r2SCAN gives Nb2ZnGa5 [Cmmm] (on the lattice of Hf2ZnGa5) a lowest optical phonon frequency at Γ (imaginary shown as negative) of 64.59 cm^-1.